Simulation summary

InZnCsAs2 (100) surface [Pnma, orthorhombic] by r2SCAN+rVV10 -> E_vac − E_VBM 3.0 eV
GaNi2Ho6 [Immm, orthorhombic] by DFT-r2SCAN -> compression modulus 64 GPa
TeSe2 [C2, monoclinic] by DFT-HSE06 -> calculated direct gap E_g^dir 1.25 eV, calculated E_g (with SOC) 1.08 eV
MgCdO2 [R-3m] by ensemble Monte Carlo (on r2SCAN's valleys corrected by HSE06) -> Monte Carlo electron mobility along the field 360 cm²/(V s), average energy per electron in an electric field of 300 kV/cm 0.395 eV, average electron transit velocity for the first 50 nm traveled in a 300 kV/cm field 2.33 10⁷ cm/s, electron drift velocity at 300 kV/cm 2.55 10⁷ cm/s
Ga2ZnCo [P4_2/mnm, tetragonal] by DFT-r2SCAN -> compression modulus 114 GPa
SiB2O5 [P2_12_12_1, orthorhombic] by DFT-r2SCAN (remark: with a line 95% as strong at 1020 cm⁻¹) -> strongest IR peak position 840 cm⁻¹
BiSr2I [Fd-3m, cubic] by DFT-HSE06 -> calculated E_g 1.5 eV
CoFe3Si4 [R3, rhombohedral] by DFT-r2SCAN -> shear modulus G 121 GPa, Young's modulus E 308 GPa
ZrTi4Sn3O16 [Pc] by DFT-r2SCAN -> compression modulus 187 GPa
Mg8Cd2SeS9 [P3m1], (10-10) surface by DFT-r2SCAN -> surface formation energy 0.6 J m⁻²
Cu3TaPo4 [Fmm2, orthorhombic] by strained cells' levels (r2SCAN, without spin-orbit coupling) -> electron deformation potential 0.8 eV
CrFeO3 [R3c, rhombohedral] by r2SCAN+U with independent particles and r2SCAN+U's gap -> spread in the absorption edge across light polarizations 0.08 eV, ion-clamped dielectric constant within the independent-particle approximation (IPA) 6.13, absorption coefficient at 589 nm 0.00 per μm, photovoltaic efficiency limit for an absorber thickness of 30 nm 7.3 %
W2Ta3Sb [Pmm2, orthorhombic] by r2SCAN+rVV10 -> volumetric mass density 16.42 g/cm³, signed distance to the hull of all other phases (positive above) 132 meV/atom, E_coh per atom 7.46 eV atom⁻¹, DOS(E_F) 0.55 per eV per atom
CaV2O6 [C2/m] by r2SCAN+U -> volumetric mass density 3.10 g/cm³, signed distance to the hull of all other phases (positive above) -11 meV/atom
VTi7Mg4O16 [R-3m, rhombohedral] by DFT-r2SCAN -> magnetization M 0.0 μB per atom
Nb2Sn2Ti2GaScO16 [P2, monoclinic] by DFT-r2SCAN -> formation energy from the elements -2.7 eV atom⁻¹
Sr3LaO4 [P63/mmc] by DFT-r2SCAN -> formation energy from the elements -3.0 eV atom⁻¹
ordered Ba0.5Sr0.5ZrS3 [Pmc2_1, orthorhombic] by r2SCANh -> clamped-ion dielectric permittivity ε(∞) 7.46, frequency of the lowest Γ-point optical mode 52 cm⁻¹, frequency of the highest optical mode at the Γ point (LO–TO splitting included) 420 cm⁻¹
Al3CdLiP4 [P-4m2, tetragonal] by r2SCAN+rVV10 -> V/N 20 A^3/atom
ordered MnGa0.5Al0.5Si [P4mm, tetragonal] by HSEsol -> formation energy from the elements 0.0 eV atom⁻¹
Sn6Zn7K4Sb10 (02-21) surface [R3c, rhombohedral] by DFT-r2SCAN -> surface formation energy 0.4 J m⁻²
Ni27Sm12Sb20 [Pmm2, orthorhombic] by r2SCAN+rVV10 -> transport spin polarisation P_t (negative for minority spin) 0.00 %, root mean square Fermi velocity 3.19 10⁵ m/s, smallest principal value of the plasma frequency tensor 1.72 eV, ρ × λ 23.9 10⁻¹⁶ Ω m², ρ × λ (best axis) 13.4 10⁻¹⁶ Ω m², ρλ figure of merit along the least favorable axis 49.5 10⁻¹⁶ Ω m²
Ti2ZrCu3Na6O12 [C2/m, monoclinic] by r2SCAN, with HSE06's ε∞ -> static relative permittivity 36
Re5NbTe8 [P1, triclinic] by DFT-HSE06 -> calculated direct gap E_g^dir 1.26 eV
NiCo2B [Pnma, orthorhombic] by DFT-r2SCAN -> shear modulus G 92 GPa, Young's modulus E 245 GPa
Tl2Zn3Te4 [Ibam] by r2SCAN+rVV10 -> compression modulus 29 GPa
Na7Ca2Pd [P4/mmm], (105) surface by DFT-r2SCAN -> surface formation energy 0.3 J m⁻²
SiBCP (11-20) surface [P3m1, trigonal] by DFT-r2SCAN -> E_vac − E_VBM 5.0 eV
AlRe2Ti (100) surface [Fm-3m, cubic] by DFT-r2SCAN -> surface formation energy 2.3 J m⁻²
FeSb2 (121) surface [Pnnm, orthorhombic] by DFT-r2SCAN -> surface formation energy 0.8 J m⁻²
Bi8SiF6 (101) surface [P422, tetragonal] by DFT-r2SCAN -> E_vac − E_VBM 4.2 eV
ZnBi3PbLi3Cl16 [P-4, tetragonal] by an optimally tuned hybrid with spin-orbit coupling -> calculated E_g 4.4 eV